DFT results

Q: What does r²SCAN-D4/SMD//B3LYP-D4 give for the aqueous cleavage of the Hf-O bond of Hf(OH)3-OSi(OH)3 (a cluster model of a silicate of Hf) by H3PO4 (3 further explicit waters, etchant at 1 mol/L, a path on which the metal first binds the new group) (remark: this method missed its lab check; includes the metal's uptake of water; the metal may hold too few waters; forms with a further bridge, which can be much lower, were left out)?
A: The reactant-complex free energy at 25 °C, referenced to the free reactants is -70.9 kJ/mol, the G(TS1) − G(separated reactants) for Hf–O formation at 25 °C is -36.4 kJ/mol, the Gibbs free energy of the first intermediate (bond intact, new non-water ligand on the metal) relative to the separated reactants at 25 °C is -92.1 kJ/mol, the free energy of intermediate 2, with the bond unbroken and a new non-aqua ligand on the metal centre, relative to the isolated reactants at 25 °C is -67.4 kJ/mol, the Gibbs free energy of TS3 (Hf-O bond cleavage) relative to the separated reactants at 25 °C is -41.6 kJ/mol and the G_rel of the product complex (25 °C, reference: infinitely separated reactants) is -61.6 kJ/mol.

Q: What does DLPNO-CCSD(T)/CBS//B3LYP-D4 plus ωB97M-V/SMD solvation give for the oxidation of the Si–H bond in Si(OH)2F-H by HO2⁻ in water (stepwise oxidative pathway, 1 M etchant, 3 added explicit waters) (remark: this method missed its lab check)?
A: The reactant-complex free energy at 25 °C, referenced to the free reactants is -24.4 kJ/mol, the G(TS1) − G(separated reactants) for Si–O formation at 25 °C is 13.7 kJ/mol, the free energy of the adduct intermediate relative to the isolated reactants at 25 °C is -24.5 kJ/mol, the ΔG(isolated reactants → TS2) at 25 °C (H-O forms while Si-H and O-O break in TS2) is 35.2 kJ/mol and the G_rel of the product complex (25 °C, reference: infinitely separated reactants) is -476.2 kJ/mol.

Q: What does LC-ωPBE-D3(BJ)/SMD//B3LYP-D4 give for aqueous hydrolysis of the Si–O bond in the Hf silicate model cluster Si(OH)3-OHf(OH)3 with the assistance of H3PO4 (3 additional explicit water molecules, 1 M etchant, associative mechanism) (remark: this method missed its lab check; includes the metal's uptake of water; the metal may hold too few waters; forms with a further bridge, which can be much lower, were left out)?
A: The reactant-complex free energy at 25 °C, referenced to the free reactants is -79.5 kJ/mol, the ΔG_TS1 referenced to the separate reactants (Si–O bond making and H transfer, T = 25 °C) is 2.2 kJ/mol, the ΔG for forming the first intermediate, an adduct, from the separate reactants at 25 °C is -5.0 kJ/mol, the Gibbs energy ΔG of transition state 2 (transfer of hydrogen) relative to the infinitely separated reactants at 25 °C is -0.5 kJ/mol, the Gibbs free energy change from the separated reactants to the second intermediate, an adduct, at 25 °C is 1.6 kJ/mol and the G_rel of the product complex (25 °C, reference: infinitely separated reactants) is -72.2 kJ/mol.

Q: What does ωB97M-V/SMD//B3LYP-D4 give for neutral Ga–P bond hydrolysis in Ga(OH)2(H2O)–PH2 (GaP cluster model) in water (no further explicit waters, etchant at 1 mol/L, hydrolysis) (remark: this method missed its lab check; includes the metal's uptake of water; the metal may hold too few waters)?
A: The reactant-complex free energy at 25 °C, referenced to the free reactants is 4.7 kJ/mol, the Gibbs energy of the first transition state relative to the separated reactants (2 H transfers, 25 °C) is 87.4 kJ/mol, the free energy ΔG of the uncleaved intermediate (no group other than water added to the metal) measured from the separate reactants at 25 °C is 18.0 kJ/mol and the G_rel of the product complex (25 °C, reference: infinitely separated reactants) is 6.2 kJ/mol.

Q: What does ωB97M-V/SMD//B3LYP-D4 give for Al–N bond cleavage in Al(OH)2(H2O)-NHAl(OH)2(H2O) (AlN cluster model) by HO2⁻ in aqueous solution with the anion's O–O bond left intact (3 additional explicit water molecules, 1 M etchant, pathway in which the metal first binds the incoming group) (remark: this method missed its lab check; includes the metal's uptake of water; the metal may hold too few waters; forms with a further bridge, which can be much lower, were left out)?
A: The reactant-complex free energy at 25 °C, referenced to the free reactants is -57.7 kJ/mol, the ΔG(separated reactants → TS1) for Al-O formation with 2 H transfers at 25 °C is -2.2 kJ/mol, the ΔG of the intermediate vs. separated reactants (bond intact, new ligand other than H2O on the metal, 25 °C) is -48.0 kJ/mol, the G(TS2) − G(separated reactants) for the Al–N bond-breaking step at 25 °C is 7.6 kJ/mol and the G_rel of the product complex (25 °C, reference: infinitely separated reactants) is -79.9 kJ/mol.

Q: What does ωB97M-V/SMD//B3LYP-D4 give for the aqueous cleavage of the Si-O bond of Si(OH)3-OSi(OH)3 (a cluster model of SiO2) by acetic acid (3 further explicit waters, etchant at 1 mol/L, associative path) (remark: this method missed its lab check)?
A: The reactant-complex free energy at 25 °C, referenced to the free reactants is 7.9 kJ/mol, the G(TS1) − G(separated reactants) for Si–O formation at 25 °C is 63.8 kJ/mol, the ΔG for forming the first intermediate, an adduct, from the separate reactants at 25 °C is 59.2 kJ/mol, the Gibbs energy ΔG of transition state 2 (transfer of hydrogen) relative to the infinitely separated reactants at 25 °C is 69.6 kJ/mol, the Gibbs free energy change from the separated reactants to the second intermediate, an adduct, at 25 °C is 67.0 kJ/mol and the Gibbs free energy of TS3 (Si-O bond cleavage) relative to the separated reactants at 25 °C is 72.8 kJ/mol.

Task: estimate the ωB97M-V/C-PCM//B3LYP-D4 result for the aqueous reaction of HF2⁻ and NH4⁺ with Si(NH2)3-NH2 (a model cluster for Si3N4) that breaks the Si–N bond (with 3 extra water molecules treated explicitly, 1 mol L⁻¹ preassembled etchant, via an associative pathway) (remark: this method missed its lab check).
Answer: reactant-complex free energy at 25 °C, referenced to the free reactants 17.5 kJ/mol, G(TS1) − G(separated reactants) for Si–F formation at 25 °C 45.3 kJ/mol, ΔG for forming the first intermediate, an adduct, from the separate reactants at 25 °C -14.4 kJ/mol, Gibbs energy ΔG of transition state 2 (transfer of hydrogen) relative to the infinitely separated reactants at 25 °C -3.3 kJ/mol, Gibbs free energy change from the separated reactants to the second intermediate, an adduct, at 25 °C -28.1 kJ/mol and Gibbs free energy of TS3 (Si-N bond cleavage) relative to the separated reactants at 25 °C 1.0 kJ/mol

Q: What does ωB97M-V/SMD//B3LYP-D4 give for the aqueous oxidation of the Si-Si bond of SiH(OSiH3)2-SiH3 (a cluster model of silicon's native oxide) by HO2⁻ (3 further explicit waters, etchant at 1 mol/L, multistep oxidation) (remark: this method missed its lab check)?
A: The reactant-complex free energy at 25 °C, referenced to the free reactants is 28.6 kJ/mol, the free energy of the adduct intermediate relative to the isolated reactants at 25 °C is -10.8 kJ/mol, the Gibbs energy at 25 °C of the 2nd TS (forming bond Si–O, breaking bonds Si–Si and O–O) minus that of the separated reactants is 23.8 kJ/mol and the G_rel of the product complex (25 °C, reference: infinitely separated reactants) is -557.9 kJ/mol.

Task: estimate the LC-ωPBE-D3(BJ)/SMD//B3LYP-D4 result for the breaking of the silicon-hydrogen bond in Si(GeH3)2(SiH3)-H (a molecular model of SiGe) by the F⁻ ion in water (3 additional explicit water molecules, 1 M etchant, associative mechanism) (remark: this method missed its lab check).
Answer: reactant-complex free energy at 25 °C, referenced to the free reactants 36.2 kJ/mol, G(TS1) − G(separated reactants) for Si–F formation at 25 °C 67.9 kJ/mol, free energy of the adduct intermediate relative to the isolated reactants at 25 °C 64.5 kJ/mol, relative Gibbs energy of TS2 (Si-H cleavage and H transfer, 25 °C, separated reactants = 0) 135.5 kJ/mol and G_rel of the product complex (25 °C, reference: infinitely separated reactants) 13.3 kJ/mol

Q: What does ωB97M-V/SMD//B3LYP-D4 give for the aqueous cleavage of the Ge-Si bond of GeH(OH)2-SiH3 (a cluster model of SiGe) by HF2⁻ (3 further explicit waters, etchant at 1 mol/L, direct path with no adduct) (remark: this method missed its lab check)?
A: The reactant-complex free energy at 25 °C, referenced to the free reactants is 18.4 kJ/mol, the Gibbs energy of the first transition state relative to the separated reactants (Ge-F forms, Ge-Si breaks and 2 H transfers, 25 °C) is 141.5 kJ/mol, the Gibbs free energy change from the separated reactants to the bond-cleaved intermediate bearing a new group on the central atom at 25 °C is 131.6 kJ/mol, the Gibbs energy ΔG at 25 °C of transition state 2 (3 hydrogen transfers) referenced to infinitely separated reactants is 133.5 kJ/mol and the G_rel of the product complex (25 °C, reference: infinitely separated reactants) is -33.4 kJ/mol.

Task: estimate the ωB97M-V/C-PCM//B3LYP-D4 result for the aqueous cleavage of the Si-O bond of Si(OCH3)2(CH2OC(O)(C(CH3)(=CH2)))-OCH3 by acid hydrolysis with H3O⁺ (3 additional explicit water molecules, 1 M etchant, associative mechanism) (remark: this method missed its lab check; probably too high, as the hydronium must stay beside the bond).
Answer: reactant-complex free energy at 25 °C, referenced to the free reactants 17.3 kJ/mol, ΔG_TS1 referenced to the separate reactants (Si–O bond making and H transfer, T = 25 °C) 64.9 kJ/mol, ΔG for forming the first intermediate, an adduct, from the separate reactants at 25 °C 52.9 kJ/mol, Gibbs free energy change from the separated reactants to the second intermediate, an adduct, at 25 °C 52.2 kJ/mol, Gibbs free energy of TS2 (Si–O bond cleavage with H transfer) relative to the separated reactants at 25 °C 64.8 kJ/mol and G_rel of the product complex (25 °C, reference: infinitely separated reactants) 12.2 kJ/mol

Task: estimate the ωB97M-V/SMD//B3LYP-D4 result for the aqueous cleavage of the Si-Si bond of Si(BH3⁻)(SiH3)(OH)-SiH3 (a cluster model of silicon with boron) by OH⁻ (3 additional explicit water molecules, 1 M etchant, associative mechanism) (remark: this method missed its lab check; continuum solvation is poor at so high a charge).
Answer: reactant-complex free energy at 25 °C, referenced to the free reactants 11.0 kJ/mol, G(TS1) − G(separated reactants) for Si–O formation at 25 °C 73.6 kJ/mol, ΔG for forming the first intermediate, an adduct, from the separate reactants at 25 °C 62.3 kJ/mol, G_rel of intermediate 2 after bond scission and attachment of a new group to the center (25 °C, reference: separated reactants) 10.9 kJ/mol, free energy of the third activated complex (H transfer) relative to the sum of the individual reactant free energies at 25 °C 19.6 kJ/mol and G_rel of the product complex (25 °C, reference: infinitely separated reactants) -76.8 kJ/mol